Simulation summary

Co_6 supported on β-Si₃N₄ (10-10) with 4.5 NH₂ per nm² and 4.5 NH per nm² (no reaction with the surface) was studied in rev-vdW-DF2 (remark: the same calculation in r2SCAN+rVV10 missed its lab check; may include a change of the surface itself; an atom lies within the surface; the flat form isn't level), where its energy of the heaped or upright form relative to the flat-lying form equals -1.47 eV.
4-atom Re cluster supported on α-cristobalite SiO₂(101) with a single-silanol density of 4.9 nm⁻² (no reaction with the surface) was studied in HSE06+D3(BJ)//r2SCAN+rVV10 (remark: the same calculation in r2SCAN+rVV10 missed its lab check; may include a change of the surface itself; rests on an intact structure that is metastable against reacting with the surface; the flat form isn't level), where its energy of the heaped or upright form relative to the flat-lying form equals -0.30 eV.
Within r2SCAN+rVV10, Mg_4 on a bare (110)-oriented rutile TiO₂ substrate (no reaction with the surface) (remark: this method missed its lab check; depends on the slab's thickness) is found to have an energy of the heaped or upright form relative to the flat-lying form of 0.79 eV.
Within r2SCAN+rVV10, a cluster of 4 Mg atoms on a MoSe₂ monolayer (no reaction with the surface) (remark: this method missed its lab check; a larger cell may hold a lower, longer shape) is found to have an energy of the heaped or upright form relative to the flat-lying form of 0.03 eV.
Within HSE06+D3(BJ)//r2SCAN+rVV10, Ni_6 cluster on the hydroxylated (-111) surface of monoclinic HfO₂ with 2.3 nm⁻² terminal OH and 2.3 nm⁻² bridging OH (no reaction with the surface) (remark: the same calculation in r2SCAN+rVV10 missed its lab check) is found to have an energy of the heaped or upright form relative to the flat-lying form of -0.58 eV.
Within RPBE, adsorbed Mg cluster of size n = 5 on Ag(111) (no reaction with the surface) (remark: the same calculation in r2SCAN+rVV10 missed its lab check) is found to have an energy of the heaped or upright form relative to the flat-lying form of 0.23 eV.
Mn_5 cluster on the clean MgO(100) surface (no reaction with the surface) was studied in r2SCAN+rVV10 (remark: this method missed its lab check), where its energy of the heaped or upright form relative to the flat-lying form equals -0.86 eV.
the Sn_3 cluster on a 1T-PtSe₂ monolayer (no reaction with the surface) was studied in rev-vdW-DF2 (remark: the same calculation in r2SCAN+rVV10 missed its lab check), where its energy of the heaped or upright form relative to the flat-lying form equals 0.25 eV.